## Cu1 Nb1 (#221)
RPBE results
volume: 15.6 A^3/atom

## Bi1 K3 O8 V2 (#164)
PBE+U results
maximum atom-resolved spin moment: 0.000 μB